Calculations on Na2CuSiS2Se2 [Fmm2] with PET-OMAD-S (machine-learned potential) yield a volume of 23 Å3/atom.

Calculations on Nb₆AlGa [Pm-3] with r²SCAN yield a volume of 17 Å3/atom.